Simulation summary

Calculations on monoclinic Hg₁₅Cd₁₇O₃₂ in C2/m (no spin) with r2SCANh yield a formation enthalpy of -0.8 eV/atom.

In experiments on InP (F-43m), the density is 4.787 g/cm³ (300 K) and the cohesive energy is 3.48 eV per atom. Calculations on zinc-blende InP in F-43m with DFT (r2SCAN) yield a ρ of 4.70 g cm⁻³ and a cohesive energy per atom of 3.27 eV/atom.

With hybrid DFT (HSE06), we obtain for tetragonal ordered Cd₀.₈Zn₀.₂O in I4/m a formation enthalpy of -1.1 eV/atom.

Calculations on V3CAs in Cmcm with r2SCAN+rVV10 yield a bulk modulus K of 207 GPa.